First-principles data

We ran HISS on a Mg–F defect pair (Mg_Si–F_O) in α-quartz silicon dioxide (spin-polarized, total moment 1 μB at charge state +2 and 0 μB at charge state +1) (remark: it has rearranged away from the named sites; this method missed its lab check) and found that its E(+2/+1) - E_VBM is 1.14 eV and its E_CBM - E(+2/+1) is 7.83 eV. We ran PBE0-D3(BJ) on r2SCAN+rVV10 geometries on one He atom in amorphous-phase Na₂Si₂O₅ (remark: not checked against measurements; a learned potential made the glass) and found that its solution energy E_sol at the lowest-energy site (gas-phase reference, negative = bound, median over 5 simulation cells) is -0.02 eV.